Relaxed structures from a DFT study of these cases:
- interstitial P in TiAl3 (I4/mmm)
- a neutral Al vacancy in TiAl3 (I4/mmm); the lowest of the inequivalent Al sites
- P trapped at a vacancy of Al in TiAl3 (I4/mmm); the lowest of the inequivalent Al sites
- a neutral Ti vacancy in TiAl3 (I4/mmm)
- P trapped at a vacancy of Ti in TiAl3 (I4/mmm)
- P migration by the interstitial mechanism in TiAl3 (I4/mmm); on the way P takes a site of Al and pushes that atom out

They can include metastable forms, forms that only their symmetry keeps from distorting, and reference structures, such as a clean host or a free molecule. Many lattices were held, and may come from another functional. Learned potentials proposed many of the starting structures, and made any amorphous part.

A supercell (81 Al, 1 P and 27 Ti atoms), relaxed in r2SCAN:
109
Lattice="-11.4657 0 0 0 11.4657 0 5.7329 -5.7329 -12.8346" pbc="T T T"
Al -3.805 -3.805 -12.788
Al 0 -3.813 -12.818
Al 3.805 -3.805 -12.789
Ti -5.732 -1.897 -12.817
Al -3.812 0 -12.819
Al 0 0 -12.833
Al 3.813 0 -12.818
Ti -5.733 1.897 -12.817
Al -3.806 3.806 -12.789
Al 0 3.813 -12.819
Al 3.806 3.805 -12.788
Ti -1.897 5.733 -12.817
Ti 1.897 5.733 -12.817
Al -5.733 -3.825 -10.696
Al -1.911 -3.824 -10.696
Al 1.911 -3.824 -10.696
Al -3.823 -1.911 -10.696
Al 0 -1.909 -10.698
Al 3.824 -1.91 -10.696
Al -5.733 0 -10.695
Al -1.909 0 -10.698
Al 1.909 0 -10.698
Al -3.824 1.911 -10.696
Al 0 1.909 -10.698
Al 3.824 1.911 -10.696
Al -5.733 3.825 -10.696
Al -1.911 3.825 -10.696
Al 1.911 3.824 -10.696
Al -3.825 5.733 -10.696
Al 0 5.733 -10.695
Al 3.825 5.733 -10.696
Al -5.733 -1.92 -8.565
Al -1.929 -1.929 -8.608
Al 1.93 -1.929 -8.607
Ti -7.626 0 -8.572
Ti -3.839 0 -8.572
Al -5.733 1.921 -8.565
Al -1.929 1.93 -8.607
Al 1.93 1.93 -8.608
Ti -7.633 3.832 -8.559
Ti -3.832 3.832 -8.559
Ti 0 3.839 -8.572
Al -5.732 5.733 -8.562
Al -1.921 5.733 -8.565
Al 1.921 5.733 -8.565
Ti -7.633 7.633 -8.559
Ti -3.832 7.633 -8.559
Ti 0 7.627 -8.572
Ti 0 0.001 -8.529
Al -0.001 -2.102 -6.559
Al -2.101 -0.001 -6.559
Al 2.102 0.001 -6.559
Al 0.001 2.101 -6.559
Al -7.618 -1.944 -6.422
Al -3.847 -1.945 -6.422
Al -5.733 0 -6.417
Al -7.618 1.945 -6.422
Al -3.847 1.944 -6.422
Al -5.732 3.832 -6.407
Al -1.944 3.847 -6.422
Al 1.945 3.848 -6.422
Al -7.633 5.733 -6.407
Al -3.832 5.733 -6.407
Al 0 5.733 -6.417
Al -5.732 7.633 -6.407
Al -1.945 7.618 -6.422
Al 1.945 7.618 -6.422
Al 0.001 0 -5.346
Ti -1.802 -1.802 -4.26
Ti 1.798 -1.799 -4.259
Al -7.628 0 -4.285
Al -3.837 0 -4.285
Ti -1.798 1.799 -4.258
Ti 1.802 1.802 -4.26
Ti -5.733 1.913 -4.278
Al -7.663 3.802 -4.277
Al -3.801 3.801 -4.277
Al 0.001 3.837 -4.285
Ti -9.552 5.732 -4.278
Ti -5.732 5.733 -4.279
Ti -1.913 5.733 -4.278
Al 0 7.629 -4.285
Al -7.664 7.664 -4.277
Al -3.802 7.664 -4.277
Ti -5.732 9.553 -4.278
P -0.001 0 -3.074
Al -5.733 0 -2.139
Al -3.852 1.949 -2.133
Al -7.613 1.95 -2.133
Al -5.733 3.834 -2.148
Al -9.515 3.853 -2.133
Al -1.949 3.852 -2.133
Al -7.631 5.733 -2.148
Al -3.834 5.733 -2.148
Al 0 5.733 -2.139
Al -9.517 7.614 -2.133
Al -5.733 7.632 -2.148
Al -1.95 7.614 -2.133
Al -7.615 9.517 -2.133
Al -3.852 9.516 -2.133
Al -9.339 0.002 -2.02
Al -2.128 -0.001 -2.02
Al 0.002 2.128 -2.02
Al -0.002 9.339 -2.021
Ti 0 0 -0.051
Ti -7.637 3.829 -0.001
Ti -3.829 3.829 -0.001
Ti -7.637 7.638 -0.001
Ti -3.829 7.637 -0.001

A supercell (80 Al, 1 P and 27 Ti atoms), relaxed in r2SCAN:
108
Lattice="-11.4657 0 0 0 11.4657 0 5.7329 -5.7329 -12.8346" pbc="T T T"
Ti 2.038 -5.606 -12.833
Al -1.911 -3.821 -10.701
Al -3.831 -1.919 -10.694
Al 0.01 -1.919 -10.695
Al -5.741 -0.009 -10.694
Al -1.911 -0.01 -10.712
Al 1.92 -0.009 -10.695
Al -3.832 1.911 -10.712
Al 0.011 1.912 -10.712
Al 3.822 1.911 -10.701
Al -5.741 3.831 -10.695
Al -1.91 3.832 -10.712
Al 1.92 3.832 -10.694
Al -3.831 5.741 -10.695
Al 0.009 5.742 -10.694
Al -5.737 -3.822 -10.624
Al 1.916 -3.823 -10.623
Al 3.822 -1.915 -10.623
Al 3.823 5.737 -10.625
Al -1.911 -1.91 -8.557
Ti -3.824 -0.001 -8.567
Ti 0.002 -0.002 -8.567
Al -5.732 1.911 -8.557
Al -1.911 1.911 -8.579
Al 1.911 1.911 -8.557
Ti -3.823 3.824 -8.567
Ti 0.002 3.824 -8.567
Al -1.911 5.733 -8.557
Al -5.729 -1.907 -8.525
Al 1.909 -1.908 -8.525
Ti -7.643 0.002 -8.55
Ti -7.644 3.82 -8.549
Al -5.729 5.73 -8.525
Al 1.908 5.73 -8.524
Ti -7.643 7.644 -8.527
Ti -3.819 7.644 -8.55
Ti -0.002 7.644 -8.55
Al -7.644 -1.91 -6.4
Al -3.821 -1.911 -6.417
Al -0.001 -1.912 -6.417
Al -5.733 0.001 -6.417
Al -1.911 0 -6.433
Al 1.913 0.002 -6.417
Al -7.643 1.911 -6.417
Al -3.822 1.911 -6.433
Al 0.001 1.911 -6.433
Al -5.734 3.821 -6.417
Al -1.911 3.822 -6.433
Al 1.912 3.822 -6.417
Al -7.644 5.733 -6.4
Al -3.82 5.734 -6.417
Al 0 5.734 -6.417
Al -5.732 7.644 -6.4
Al -1.911 7.644 -6.417
Al 1.911 7.644 -6.4
Ti -1.911 -1.913 -4.284
Al -7.644 0 -4.277
Al -3.825 -0.003 -4.309
Al 0.003 -0.003 -4.308
Ti -5.734 1.911 -4.284
Ti -1.911 1.911 -4.305
Ti 1.913 1.912 -4.284
Al -7.643 3.823 -4.277
Al -3.824 3.825 -4.309
Al 0.004 3.826 -4.309
Ti -9.557 5.731 -4.266
Ti -5.73 5.731 -4.266
Ti -1.911 5.735 -4.284
Al -7.644 7.644 -4.254
Al -3.822 7.644 -4.277
Al 0.001 7.644 -4.277
Ti -9.557 9.557 -4.266
Ti -5.73 9.557 -4.266
Al -1.911 0.005 -2.209
Al -3.817 1.911 -2.21
Al -0.004 1.911 -2.209
Al -1.911 3.817 -2.209
Al -9.563 0.008 -2.139
Al -5.723 0.009 -2.139
Al -7.643 1.911 -2.132
Al -9.564 3.814 -2.139
Al -5.723 3.814 -2.139
Al -7.644 5.723 -2.121
Al -3.813 5.724 -2.139
Al -0.008 5.724 -2.139
Al -9.565 7.643 -2.121
Al -5.722 7.645 -2.121
Al -1.911 7.644 -2.132
Al -7.643 9.565 -2.121
Al -3.813 9.564 -2.139
Al -0.008 9.564 -2.139
Ti -7.643 0.01 0.001
Ti -0.126 0.126 0.001
Al -9.557 1.911 0.001
Al -5.73 1.912 0.001
P -1.912 1.908 0.001
Ti -3.694 3.694 0.001
Ti -0.126 3.695 0.001
Ti -7.644 3.813 0.001
Al -9.586 5.702 0.001
Al -5.701 5.702 0.001
Al -1.911 5.73 0.001
Ti -7.643 7.644 0.001
Ti -3.812 7.645 0.001
Ti -0.01 7.643 0.001
Al -9.585 9.585 0.001
Al -5.701 9.586 0.001
Al -1.91 9.558 0.001

A supercell (81 Al, 1 P and 26 Ti atoms), relaxed in r2SCAN:
108
Lattice="-11.4657 0 0 0 11.4657 0 5.7329 -5.7329 -12.8346" pbc="T T T"
P 5.732 -4.726 -12.831
Al -1.871 -3.812 -10.686
Al 1.872 -3.813 -10.687
Al -3.79 -1.887 -10.691
Al 0 -1.886 -10.683
Al 3.791 -1.887 -10.693
Al -5.733 -0.009 -10.694
Al -1.906 0.011 -10.687
Al 1.906 0.011 -10.687
Al -3.817 1.903 -10.705
Al 0 1.907 -10.682
Al 3.815 1.903 -10.705
Al -5.733 3.767 -10.693
Al -1.9 3.793 -10.698
Al 1.901 3.793 -10.698
Al -3.74 5.726 -10.692
Al 0 5.714 -10.684
Al 3.74 5.724 -10.691
Al -5.732 -3.717 -10.568
Ti -3.823 -3.832 -8.583
Ti 3.822 -3.832 -8.583
Al -5.733 1.902 -8.572
Al -1.913 1.906 -8.551
Al 1.912 1.906 -8.55
Ti -3.825 3.822 -8.576
Ti 3.823 3.822 -8.575
Al -5.733 5.724 -8.588
Al -1.899 5.724 -8.559
Al 1.899 5.723 -8.558
Ti 0.001 -3.817 -8.544
Al -5.732 -1.888 -8.505
Al -1.911 -1.91 -8.543
Al 1.91 -1.909 -8.543
Ti -3.817 -0.001 -8.549
Ti -0.001 -0.003 -8.538
Ti 3.817 -0.003 -8.549
Ti 0 3.807 -8.544
Al -7.646 -1.912 -6.412
Al -3.82 -1.912 -6.413
Al 0 -1.913 -6.406
Al -5.732 0.003 -6.414
Al -1.91 -0.002 -6.407
Al 1.909 -0.002 -6.407
Al -7.641 1.905 -6.418
Al -3.826 1.904 -6.418
Al 0 1.9 -6.412
Al -5.733 3.82 -6.428
Al -1.913 3.821 -6.421
Al 1.913 3.821 -6.421
Al -7.643 5.731 -6.426
Al -3.824 5.731 -6.426
Al 0 5.736 -6.419
Al -5.733 7.633 -6.421
Al -1.908 7.638 -6.415
Al 1.907 7.637 -6.415
Al -7.632 -0.009 -4.274
Al -3.834 -0.01 -4.275
Ti -9.556 1.901 -4.25
Ti -5.732 1.915 -4.289
Ti -1.911 1.901 -4.25
Al -7.643 3.823 -4.29
Al -3.822 3.824 -4.29
Al 0.001 3.845 -4.328
Ti -9.549 5.731 -4.284
Ti -5.733 5.729 -4.296
Ti -1.916 5.73 -4.284
Al -7.646 7.639 -4.282
Al -3.82 7.639 -4.283
Al 0 7.635 -4.261
Ti -5.733 9.54 -4.29
Ti -9.558 9.555 -4.256
Ti -1.909 9.555 -4.258
Al -0.001 -0.009 -4.246
Al 0.001 2.016 -2.264
Al -5.733 3.847 -2.151
Al -5.733 7.639 -2.151
Al -9.473 -0.007 -2.142
Al -5.733 -0.02 -2.149
Al -1.994 -0.009 -2.143
Al -7.604 1.921 -2.148
Al -3.862 1.92 -2.147
Al -9.523 3.846 -2.142
Al -1.942 3.846 -2.141
Al -7.639 5.744 -2.146
Al -3.827 5.744 -2.146
Al 0 5.724 -2.139
Al -9.549 7.636 -2.128
Al -1.917 7.636 -2.128
Al -7.633 9.526 -2.135
Al -3.832 9.525 -2.136
Al 0 9.5 -2.141
Al -9.342 1.944 -0.001
Al -5.734 1.925 0.001
Al -2.123 1.945 0
Ti -11.465 3.759 0.001
Ti -7.608 3.869 0.001
Ti -3.859 3.868 0.001
Al -9.56 5.737 0.001
Al -1.905 5.737 0.001
Al -5.733 5.771 0.001
Ti -7.66 7.647 0.001
Ti -3.807 7.648 0.001
Ti 0 7.642 0.001
Al -5.733 9.519 0.001
Al -9.621 9.638 0.001
Al -1.843 9.64 0.001
Ti -7.583 11.433 0.001
Ti -3.882 11.434 0.001

A supercell (81 Al, 1 P and 26 Ti atoms), relaxed in r2SCAN:
108
Lattice="-11.4657 0 0 0 11.4657 0 5.7329 -5.7329 -12.8346" pbc="T T T"
Al -1.903 -3.812 -10.705
Al -3.823 -1.916 -10.701
Al 0.002 -1.907 -10.686
Al -5.745 -0.013 -10.697
Al -1.911 -0.009 -10.704
Al 1.906 -0.003 -10.686
Al -3.82 1.897 -10.715
Al 0.007 1.91 -10.704
Al 3.811 1.901 -10.705
Al -5.734 3.783 -10.697
Al -1.898 3.819 -10.715
Al 1.915 3.822 -10.701
Al -3.784 5.733 -10.697
Al 0.012 5.744 -10.697
Al -5.741 -3.785 -10.628
Al 1.903 -3.804 -10.634
Al 3.803 -1.904 -10.634
Al 3.784 5.74 -10.628
Ti -3.828 -3.83 -8.572
Ti -3.822 -0.005 -8.562
Ti 0 -0.001 -8.553
Al -5.732 1.902 -8.563
Al -1.912 1.911 -8.573
Ti -3.83 3.829 -8.588
Ti 0.004 3.821 -8.562
Ti 3.829 3.827 -8.573
Al -5.731 5.73 -8.551
Al -1.904 5.731 -8.563
Ti -7.64 7.639 -8.551
Al -5.732 -1.901 -8.526
Al -1.914 -1.913 -8.549
Al 1.905 -1.907 -8.518
Ti 3.816 0.002 -8.544
Al 1.912 1.912 -8.549
Al 1.9 5.731 -8.526
Ti -0.003 7.648 -8.544
Al -7.643 -1.908 -6.4
Al -3.823 -1.911 -6.417
Al -0.004 -1.911 -6.41
Al -5.735 0.001 -6.417
Al -1.911 0 -6.426
Al 1.91 0.003 -6.41
Al -7.643 1.909 -6.417
Al -3.826 1.909 -6.434
Al -0.001 1.909 -6.426
Al -5.737 3.822 -6.424
Al -1.91 3.825 -6.434
Al 1.909 3.822 -6.417
Al -7.643 5.733 -6.407
Al -3.823 5.736 -6.424
Al -0.002 5.734 -6.417
Al -5.734 7.642 -6.407
Al -1.91 7.642 -6.417
Al 1.907 7.642 -6.4
Al -7.637 -0.002 -4.271
Al -3.833 -0.002 -4.308
Al 0.001 -0.002 -4.283
Ti -9.561 1.903 -4.261
Ti -5.735 1.915 -4.29
Ti -1.908 1.906 -4.283
Al -7.646 3.82 -4.285
Al -3.828 3.826 -4.316
Al 0.001 3.831 -4.308
Ti -9.555 5.727 -4.272
Ti -5.733 5.732 -4.281
Ti -1.916 5.734 -4.29
Al -7.645 7.644 -4.261
Al -3.821 7.645 -4.285
Al 0 7.635 -4.271
Ti -5.728 9.554 -4.272
Ti -1.905 9.56 -4.261
Ti -9.563 9.562 -4.246
Al -1.948 0.007 -2.206
Al -3.83 1.928 -2.2
Al -0.009 1.948 -2.205
Al -1.93 3.829 -2.2
Al -9.517 0 -2.137
Al -5.721 0.01 -2.137
Al -7.635 1.92 -2.129
Al -9.556 3.816 -2.133
Al -5.731 3.826 -2.148
Al -7.644 5.724 -2.13
Al -3.827 5.73 -2.148
Al -0.012 5.72 -2.137
Al -9.553 7.63 -2.119
Al -5.726 7.643 -2.13
Al -1.922 7.634 -2.129
Al -0.002 9.516 -2.137
Al -7.631 9.552 -2.119
Al -3.817 9.555 -2.133
Ti -7.628 0.002 0
Ti -3.693 0.142 0.001
Al -0.171 0.169 0
Al -9.543 1.905 0
Al -5.743 1.919 0
P -2.04 2.039 0
Ti -0.142 3.693 0.001
Ti -7.64 3.824 0
Ti -3.764 3.762 0.001
Al -9.584 5.696 0
Al -5.718 5.717 0.001
Al -1.921 5.742 0
Ti -7.64 7.639 0.001
Ti -3.825 7.639 0
Ti -0.003 7.627 0
Al -1.906 9.541 0
Al -9.582 9.581 0.001
Al -5.697 9.584 0.001
